crystal	symmetry	system	functional	remark	result
trigonal ZrMoSeTe3	P3m1	-	r2SCAN+rVV10	-	electronic density of states near the Fermi level (within about 0.4 eV) 0.320 states/eV per atom
triclinic SrAu3Si2	P-1	substitutional tin on the silicon site (SnSi) (6-fold site), 1 out of 8	GGA-PBEsol	-	electronic density of states near the Fermi level (within about 0.4 eV) 0.367 states/eV per atom
orthorhombic Nb4B2SnSe	Amm2	-	r²SCAN	doubtful: the average over energy may be far from the value at the Fermi level itself, and can even change the other way	electronic density of states near the Fermi level (within about 0.4 eV) 0.384 states/eV per atom
Nb2MoVS8	Pmm2	neutral Nb vacancy (site 2 of 2), 24-atom cell	rVV10	-	electronic density of states near the Fermi level (within about 0.4 eV) 0.596 states/eV per atom; total magnetic moment per cell 0.000 μ_B; largest on-site spin moment 0.000 μ_B
trigonal Mg6PtGa2	P31m	substitutional tin on the magnesium site (SnMg) (13-fold site), 1 out of 36	HSE	-	electronic density of states near the Fermi level (within about 0.4 eV) 0.312 states/eV per atom
monoclinic Ba4SbS2	P21/m	neutral interstitial hydrogen atom (H_i), supercell of 28 atoms	HSE	-	electronic density of states near the Fermi level (within about 0.4 eV) 0.406 states/eV per atom
tetragonal La2IrPd3Ga4	P-4m2	neutral palladium self-interstitial (Pd_i), supercell of 30 atoms	r2SCAN-L	-	electronic density of states near the Fermi level (within about 0.4 eV) 0.576 states/eV per atom
SrCo2Ga3	Cmcm	-	mBEEF	-	electronic density of states near the Fermi level (within about 0.4 eV) 0.655 states/eV per atom
tetragonal HfPd9Sn2	P4/mmm	substitutional zinc on the tin site (ZnSn), 1 out of 4	vdW-DF2	-	electronic density of states near the Fermi level (within about 0.4 eV) 0.430 states/eV per atom
Au2CuIn2Sn	P-4m2	-	v2-sregTM	-	electronic density of states near the Fermi level (within about 0.4 eV) 0.370 states/eV per atom
monoclinic Cu2HgSnSe2Te2	C2	substitutional indium on the tin site (InSn), 16.7% In-doped	HSE12s	-	electronic density of states near the Fermi level (within about 0.4 eV) 0.230 states/eV per atom
hexagonal Ca5Bi3	P63/mcm	neutral calcium antisite on the bismuth site (CaBi), supercell of 32 atoms	HSE12s	-	electronic density of states near the Fermi level (within about 0.4 eV) 0.290 states/eV per atom
tetragonal CuAu3Li16	I4/m	-	GGA-PBEsol	-	electronic density of states near the Fermi level (within about 0.4 eV) 0.355 states/eV per atom; AuLi4–CuLi4 mixing energy (I4/m endmembers as reference) 0.334 meV per atom
Ba3ZrRu2O9	P63/mmc	S substituting for O (next to 2 Ru), 1 in 18	r2SCAN+D3(BJ)-ATM	-	electronic density of states near the Fermi level (within about 0.4 eV) 0.434 states/eV per atom
V2Se	P4/nmm	-	HISS	-	electronic density of states near the Fermi level (within about 0.4 eV) 0.516 states/eV per atom
MgCu2-type terbium dialuminide	-	-	PBEsol+U	-	electronic density of states near the Fermi level (within about 0.4 eV) 1.662 states/eV per atom; electron spin polarization in an energy window around EF -72.17 %; largest on-site spin moment 6.140 μ_B